Simulation summary

* tetragonal Rb2PtF5 (rubidium platinum fluoride) (P4/mmm, tetragonal): GGA-PBEsol (remark: doubtful: the k-mesh, or the interpolation on it, may be too coarse) reflectance at 589 nm 23.95 %, refractive index at 589 nm 0.355, extinction coefficient at 589 nm 0.179
* IrCoNi2Al4 (I4mm): PET-OMat-S (machine-learned potential) bulk modulus 175 GPa
* Zr6FeBi2 (P-62m): WC density of states within about 0.2 eV of the Fermi level 1.024 states/eV per atom
* orthorhombic BaSrZr2O6 (barium strontium zirconium oxide) (Pmma, orthorhombic), ordered, space group Pmma, 33% unlike pairs: DFT-LDA (remark: doubtful: it includes the strain energy of another functional's geometry) formation energy -3.66 eV/atom